Simulation summary

Na7SBr2 (P4/mmm); r²SCAN+rVV10, for the best-conducting or the mean polarisation; lowest plasmon energy for the most conductive or the average polarisation: 2.36 eV